First-principles data

* TaNbC (space group P3m1): GGA-PBEsol elastic stiffness c33 484.4 GPa, elastic stiffness c44 103.7 GPa
* Sc2VN3 (space group P-3m1): GGA-PBE elastic stiffness c33 477.2 GPa, elastic stiffness c44 172.5 GPa, Poisson's ratio from the Hill-averaged bulk and shear moduli 0.206, polycrystalline longitudinal sound velocity 9.715 km/s, polycrystalline shear wave velocity 5.914 km/s, Debye temperature ΘD from the average sound velocity 892.2 K
* TaSiC2 (space group P3m1): GGA-PBEsol elastic stiffness c33 413.0 GPa, elastic stiffness c44 54.42 GPa, Poisson's ratio from the Hill-averaged bulk and shear moduli 0.314, polycrystalline longitudinal sound velocity 6.504 km/s, polycrystalline shear wave velocity 3.389 km/s, Debye temperature ΘD from the average sound velocity 491.2 K
* HfZr2N3 (space group P-3m1): GGA-PBE elastic stiffness c33 415.6 GPa, elastic stiffness c44 183.4 GPa, Poisson's ratio from the Hill-averaged bulk and shear moduli 0.248, polycrystalline longitudinal sound velocity 7.030 km/s, polycrystalline shear wave velocity 4.069 km/s, Debye temperature ΘD from the average sound velocity 587.4 K
* Ta2NbC3 (space group P-3m1): GGA-PBEsol elastic stiffness c33 570.9 GPa, elastic stiffness c44 266.2 GPa
* HfZrN2 (space group P-6m2): GGA-PBEsol elastic stiffness c33 562.4 GPa, elastic stiffness c44 130.3 GPa, Poisson's ratio from the Hill-averaged bulk and shear moduli 0.248, polycrystalline longitudinal sound velocity 6.814 km/s, polycrystalline shear wave velocity 3.945 km/s, Debye temperature ΘD from the average sound velocity 576.2 K